c-S₂Ti / DFT-LDA / ΔE_f -1.45 eV atom⁻¹ [experimental value: S2Ti (hexagonal, P-3m1): formation enthalpy = -407.1 kJ/mol (298 K)]
TiMo3 [Immm] / DFT (PBEsol) / ΔE_f -0.15 eV atom⁻¹
ordered Sn₀.₅Ge₀.₅Se [#14] / rev-vdW-DF2 / ΔE_f -0.36 eV atom⁻¹
ordered Mo₀.₅W₁.₅Sb₃ [#8] / DFT (PBEsol) / ΔE_f 0.16 eV atom⁻¹